Simulation summary

Within r²SCAN, Na$_{2}$TlAs [Fm$\bar{3}$m, cubic] is found to have a magnetic moment of 0.00 μ_B/atom. Within r²SCAN, LiBe2BS4 [Pc] is found to have a magnetic moment of 0.00 μ_B/atom. Y$_{3}$NiGa$_{5}$ [P$\bar{6}$2m, hexagonal] was studied in r²SCAN, where its magnetic moment equals 0.00 μ_B/atom. Within GGA-PBEsol, SrIn$_{4}$ [I4/mmm, tetragonal] is found to have a magnetic moment of 0.00 μ_B/atom. NbO2Cl [Pnma] was studied in r2SCAN+rVV10, where its magnetic moment equals 0.00 μ_B/atom. dimercury oxide [P$\bar{3}$m1, trigonal] was studied in r2SCAN+rVV10, where its magnetic moment equals 0.00 μ_B/atom. Tl$_{3}$(BH$_{4}$)Br$_{2}$ [P3m1, trigonal] was studied in r²SCAN, where its magnetic moment equals 0.00 μ_B/atom. Within r2SCAN+rVV10, KPH2Se2 [C2/c] is found to have a magnetic moment of 0.00 μ_B/atom. LiSn [Pmma, orthorhombic] was studied in r2SCAN+rVV10, where its magnetic moment equals 0.00 μ_B/atom. Na$_{5}$Si(PO$_{4}$)$_{3}$ [R3c, rhombohedral] was studied in GGA-PBEsol, where its magnetic moment equals 0.00 μ_B/atom. Within r²SCAN, K4OCl2 [I4/mmm] is found to have a magnetic moment of 0.00 μ_B/atom. ScTi$_{2}$Nb$_{3}$In$_{2}$ [P4/mmm, tetragonal] was studied in r2SCAN+rVV10 (remark: the magnetic order is undecided), where its magnetic moment equals 0.04 μ_B/atom.